The Sc_Hf–Lu_Hf pair in monoclinic hafnium dioxide (space group P21/c, No. 14) (charge -1, spin 1/2, about C1 symmetry, nucleus: Hf with 7 O at 2.03 to 2.27 Å, 3.87 Å from the atom with the most spin) was studied in PBEsol on HSE06 geometries (remark: this charge is never the stable one; the isotropic part lacks core polarization), where its ¹⁷⁷Hf isotropic hyperfine parameter a_iso equals -3.62 MHz and its dipolar ¹⁷⁷Hf hyperfine coupling constant T (A∥ = a_iso + 2T) equals 0.00 MHz.